1. AuInTe2 [I-42d]: PET-MAD-S 1.6+D3(BJ) (machine-learned potential) volume 32.7 Å^3/atom
2. Ag2Cl6PbSr [R-3], -0.75% uniaxial strain along [1-100]: HSE06 volume 30.0 Å^3/atom
3. D1a Ni4W, +1% uniaxial strain along [100]: PBEsol N(E) within ~0.2 eV of EF 0.918 states/eV per atom, total energy per atom referenced to zero strain 0.662 meV per atom, uniaxial stress σ (positive in tension) 2.008 GPa
4. Sr2Cd4AlInSi2 [C2]: HSE06 N(E) within ~0.2 eV of EF 0.189 states/eV per atom
5. LiNiScSi [F-43m]: BLYP calculated band-gap energy 0.66 eV
6. BrCl3PbSr [Pmm2]: PBEsol (remark: doubtful) one-third of the trace of the high-frequency dielectric tensor 4.037, orientationally averaged refractive index in the long-wavelength limit 2.009
7. O5PbTi2 [Pmmn]: PBEsol (remark: doubtful) electron band mass 1.39 m₀
8. Br3Zn [C2]: WC calculated minimum direct band gap 2.410 eV
9. STeTl [P1], +2.25% biaxial strain in the (001) plane, other dimensions held: r2SCAN calculated minimum direct band gap 1.263 eV
10. LaAu2ZnGe2 [P-3m1]: PBEsol lowest Γ-point phonon frequency excluding acoustic modes (imaginary reported as negative) 48.19 cm-1
11. Ge2HfO8Zr [Cm], at 5 GPa: HSE06 calculated minimum direct band gap 5.934 eV
12. FeRuScZr [F-43m], -2.25% biaxial strain in the (001) plane, other dimensions held: r2SCAN mean nearest-neighbor separation 2.712 angstrom, minimum first-shell distance around Sc 2.712 angstrom, maximum first-shell Sc–neighbour separation r_max 2.712 angstrom
13. Mg3Zn2O5 [R-3m]: PBEsol volume 9.5 Å^3/atom
14. Al3P2Sb [I-4m2], +1% uniaxial strain along [001]: PBEsol total energy per atom referenced to zero strain 0.472 meV per atom, uniaxial stress σ (positive in tension) 0.691 GPa
15. Al2S4Te [C2/m]: r²SCAN+D3(BJ) volume 23.3 Å^3/atom
16. Ti2GaN [R3m]: PBEsol (remark: without LO-TO splitting) highest optical phonon frequency at Γ 616 cm-1
17. S2Se3TeTi3 [P3m1], +3.6% shear strain between [11-20] and [1-100]: MS-PBEl calculated band-gap energy 0.00 eV
18. ClSbTe [C2/m], on the lattice of SbSeCl: r²SCAN+D3(BJ) lowest Γ-point phonon frequency excluding acoustic modes (imaginary reported as negative) 45.18 cm-1
19. Au2CuIn2Sb [P-4m2]: r²SCAN+SOC N(E) within ~0.2 eV of EF 0.313 states/eV per atom
20. Cu2Se3SnTeZn [Cm], +2.4% biaxial strain in the (001) plane: r2SCAN (remark: without LO-TO splitting) highest optical phonon frequency at Γ 213 cm-1
21. AgOTeY [R-3m]: HSE06 (remark: without LO-TO splitting) highest optical phonon frequency at Γ 509 cm-1
22. AgAlS2Se2Zn2 [Fmm2]: PBEsol Voigt–Reuss–Hill shear modulus 25.45 GPa, Young's modulus (Voigt–Reuss–Hill average) 68.07 GPa, maximum phonon frequency at Γ (simulation cell) 411.2 cm-1, enthalpy of mixing ΔH_mix from the I-42m end members AgZn2AlSe4 and AgZn2AlS4 7.622 meV per atom, VRH Poisson's ratio 0.338, isotropic aggregate VP 4.696 km/s
23. Al6NP5 [Pmm2]: r2SCAN volume 18.5 Å^3/atom
24. VGe2 [Fddd]: r2SCAN (remark: without LO-TO splitting) highest optical phonon frequency at Γ 300 cm-1